Formula & Space group & Case & Theory & EA [eV] \\
\hline
Rb₂MgCdF₆ & Fm3̄m, No. 225 & (110) facet, 11.9 Å thick & BEEF-vdW & 4.27 \\
MgCdSe₂ & Cm, No. 8 & (010) facet, 4.3 Å thick & DFT-LDA & 3.73 \\